Computed values

ScZrTi2P2 in I4mm, (100) surface, 7.3 Å film; HSE12s; computed band gap 0.00 eV
SrAg2GeS3Se in P1, Te at the S position (site 3 of 3), 1 out of 12; HSE06; computed widest gap near the Fermi level 1.235 eV; computed gap between filled and empty levels 1.235 eV
VSiSb in P4/nmm; MS0; density of states within about 0.4 eV of the Fermi level 0.230 states/eV per atom
Al3Ga3PAs2Sb3 in Cm; r²SCAN; mean electron effective mass 0.09 electron masses
CaNiO3 in R-3c, (11-20) facet, 10.6 Å thick film; r²SCAN; ionization potential 6.49 eV
ZnIn2GeO6 in R3, neutral Cu interstitial, 40 atoms per supercell, pure elements as reference; r²SCAN; formation energy 4.03 eV
Bi2S2Te in R-3m; MACE-MPA-0+D3(BJ) (machine-learned potential) (remark: without LO-TO splitting); highest zone-center phonon frequency 235 cm⁻¹
Fr2NaTlF6 in Fm-3m, neutral vacant Fr site, 40 atoms/cell; LDA; net spin moment of the cell 0.999 μB
Mg5Pt6Ni in Immm, neutral B interstitial, 36 atoms per supercell, pure elements as reference; PBEsol; formation energy -0.58 eV
RuIr8 in I4/mmm; PBEsol; volume 14.0 Å³ per atom
AgZnCdTlS4 in I-4; r²SCAN; shear modulus (Hill average) 17.81 GPa; Young's modulus (Hill average) 48.74 GPa; highest zone-centre vibration of the computed cell 299.4 cm⁻¹; Poisson's ratio (Hill average) 0.369; longitudinal speed of sound in a polycrystal 3.988 km/s; transverse speed of sound in a polycrystal 1.819 km/s
MnFe4Ni5 in P4/m, (110) surface, 11.7 Å film; PBEsol; density of states within about 0.2 eV of the Fermi level 0.951 states/eV per atom; spin polarisation near the Fermi level -23.76 %; largest spin moment on one atom 3.094 μB
In2GaAl3Sb6 in P3m1, neutral vacant In site (site 1 of 2), 36 atoms/cell; WC (remark: doubtful: the moment doesn't fit the electron count, so bands are partly filled on this k-mesh); net spin moment of the cell 0.621 μB; largest spin moment on one atom 0.174 μB
In3Al4P2As5 in P1, Si at the P position (site 2 of 2), 1 out of 4; r²SCAN; computed widest gap near the Fermi level 1.335 eV; computed gap between filled and empty levels 0.000 eV
SrPtGa6 in P4/mmm, neutral Ga on the Pt site, 32 atoms per supercell, pure elements as reference; PBEsol (remark: doubtful); formation energy 1.86 eV
CaPtGa in P-6m2, (11-20) facet, 8.6 Å thick film; MS-PBEl; work function 3.58 eV